Formula	Symmetry	Case	Theory	Remark	Result
GaN	-	Co on the Ga site (Co_Ga), charge 0, spin 2, about Cs symmetry, nucleus: Ga with 4 N at 1.94 to 1.96 Å, 3.16 Å from the atom with the most spin	PBEsol on HSE06 geometries	not a gapped ground state in this method	⁶⁹Ga quadrupolar coupling constant C_Q 4.94 MHz; atomic spin population (Voronoi partitioning) 0.011 electrons
beta-Ga2O3	C2/m	Fe on Ga's site, charge +1, spin 2, on the Ga site with 6 O at a mean 2.00 Å, about C1 symmetry, nucleus: Ga with 4 O at 1.82 to 1.90 Å, 3.32 Å from the atom with the most spin	HSE06	the ground state is unsure	⁶⁹Ga quadrupolar coupling constant C_Q 22.0 MHz; η 0.31; atomic spin population (Voronoi partitioning) 0.005 electrons; PAW-sphere s spin population of the atom 0.002 electrons; PAW-sphere p spin population of the atom 0.003 electrons; d-orbital spin population in the atom's PAW sphere 0.001 electrons
InGaZnO4	P2/m	Mn on the Ga site (Mn_Ga), Ga and Zn ordered in rows, charge +1, spin 3/2, about Cs symmetry, nucleus: Ga with 4 O at 1.88 to 1.90 Å, 3.15 Å from the atom with the most spin	HSE06	-	⁶⁹Ga quadrupolar coupling constant C_Q -8.99 MHz; η 0.81; atomic spin population (Voronoi partitioning) 0.005 electrons; PAW-sphere s spin population of the atom 0.002 electrons; PAW-sphere p spin population of the atom 0.003 electrons